{"compound": "VMo4", "space_group": "R-3m", "system": "Nb substituting for V, 1 in 7", "method": "DFT (r2SCAN)", "density of states within about 0.4 eV of the Fermi level [states/eV per atom]": 0.524}
{"compound": "cubic perovskite NbBaO3", "method": "mBEEF", "remark": "doubtful", "density of states within about 0.4 eV of the Fermi level [states/eV per atom]": 0.294}
{"compound": "GaAuMg2Sr", "space_group": "#107", "system": "neutral V(Ga) defect, simulation box of 25 atoms", "method": "DFT (PBEsol)", "density of states within about 0.4 eV of the Fermi level [states/eV per atom]": 0.542}
{"compound": "Ag3Li2Lu", "space_group": "#164", "method": "SOGGA", "density of states within about 0.4 eV of the Fermi level [states/eV per atom]": 0.467}
{"compound": "Al3Zn4CuLa2", "space_group": "#115", "system": "neutral V(Zn) defect (site 2 of 3), simulation box of 30 atoms", "method": "DFT (r2SCAN)", "density of states within about 0.4 eV of the Fermi level [states/eV per atom]": 0.508}
{"compound": "GaBa4O", "space_group": "#31", "method": "HSE12s", "density of states within about 0.4 eV of the Fermi level [states/eV per atom]": 0.792}
{"compound": "Au5SiSb", "space_group": "#123", "method": "hybrid DFT (HSE06)", "remark": "doubtful", "density of states within about 0.4 eV of the Fermi level [states/eV per atom]": 0.233}
{"compound": "BaSr2RhO5", "space_group": "Immm", "system": "In substituting for Rh, 1 in 4", "method": "DFT (r2SCAN)", "remark": "doubtful", "density of states within about 0.4 eV of the Fermi level [states/eV per atom]": 0.250, "spin polarisation near the Fermi level [%]": -70.58, "net spin moment of the cell [μB]": 4, "largest spin moment on one atom [μB]": 0.959}
{"compound": "PdNb2", "space_group": "#129", "system": "Cu(Pd) defect, 1 in every 8 substituted", "method": "HSE12s", "density of states within about 0.4 eV of the Fermi level [states/eV per atom]": 0.682}
{"compound": "elemental selenium", "space_group": "#221", "system": "I(Se) defect, 1 in every 32 substituted", "method": "PBEsol+D3(BJ)", "density of states within about 0.4 eV of the Fermi level [states/eV per atom]": 0.536}
{"compound": "Cu7Ag", "space_group": "#10", "system": "neutral V(Cu) defect (site 1 of 5), simulation box of 32 atoms", "method": "hybrid DFT (HSE06)", "density of states within about 0.4 eV of the Fermi level [states/eV per atom]": 0.219}
{"compound": "Ba2As", "space_group": "#62", "system": "neutral V(Ba) defect (10-fold site), simulation box of 24 atoms", "method": "DFT (PBEsol)", "density of states within about 0.4 eV of the Fermi level [states/eV per atom]": 0.797}
{"compound": "HfPo", "space_group": "#194", "system": "neutral V(Hf) defect, simulation box of 36 atoms", "method": "DFT (PBEsol)", "density of states within about 0.4 eV of the Fermi level [states/eV per atom]": 0.477}
{"compound": "TiW2Si2C5", "space_group": "#160", "system": "B(C) defect (site 3 of 5), 1 in every 20 substituted", "method": "r²SCAN+D3(BJ)-ATM+SOC", "density of states within about 0.4 eV of the Fermi level [states/eV per atom]": 0.347}
{"compound": "Cu3MgBa2Sb4", "space_group": "#21", "system": "Li(Cu) defect (4-fold site), 1 in every 9 substituted", "method": "BEEF-vdW", "density of states within about 0.4 eV of the Fermi level [states/eV per atom]": 0.155}
{"compound": "Mo7Ti", "space_group": "#166", "system": "neutral Mo(Ti) defect, simulation box of 32 atoms", "method": "DFT (LDA)", "density of states within about 0.4 eV of the Fermi level [states/eV per atom]": 0.529}
{"compound": "Al5Ni", "space_group": "#140", "method": "vdW-DF-cx", "density of states within about 0.4 eV of the Fermi level [states/eV per atom]": 0.287}
{"compound": "WNb3S8", "space_group": "#8", "method": "r²SCAN+rVV10", "density of states within about 0.4 eV of the Fermi level [states/eV per atom]": 0.544}
{"compound": "Rh6SrGe3Si", "space_group": "#187", "method": "DFT (r2SCAN)", "density of states within about 0.4 eV of the Fermi level [states/eV per atom]": 0.384}
{"compound": "Ni6FeGe", "space_group": "#123", "system": "Mn(Fe) defect, 1 in every 4 substituted", "method": "DFT (r2SCAN)", "density of states within about 0.4 eV of the Fermi level [states/eV per atom]": 0.574, "spin polarisation near the Fermi level [%]": -41.31, "net spin moment of the cell [μB]": 25.61, "largest spin moment on one atom [μB]": 3.686}
{"compound": "CoRuMgSi", "space_group": "#216", "method": "DFT (r2SCAN)", "density of states within about 0.4 eV of the Fermi level [states/eV per atom]": 0.510}
{"compound": "Cu2Ta", "space_group": "#191", "method": "WC", "density of states within about 0.4 eV of the Fermi level [states/eV per atom]": 0.330}
{"compound": "ZrTi2N", "space_group": "Cmmm", "method": "hybrid DFT (HSE06)", "density of states within about 0.4 eV of the Fermi level [states/eV per atom]": 0.371}
{"compound": "Bi3Mg4", "space_group": "#220", "system": "neutral V(Mg) defect, simulation box of 28 atoms", "method": "HSE12", "density of states within about 0.4 eV of the Fermi level [states/eV per atom]": 0.486}